Task: estimate the r²SCAN+rVV10 result for a 3-layer stack of α-In2Se3 (fourfold side down) in AbBcA BcCaB CaAbC stacking (stacking order: bottom → top, anions: uppercase) (remark: not checked against measurements).
Answer: magnitude of the electrostatic potential step across a lone α-In2Se3 layer on this lattice 1.364 V